DFT (r2SCAN) predicts that CuGe3Sr [I4mm] has a ρ of 6.15 g cm⁻³, an energy relative to competing phases of 42 meV atom⁻¹, an E_coh per atom of 3.80 eV/atom and an electronic density of states at the Fermi level N(EF) of 0.20 per eV per atom.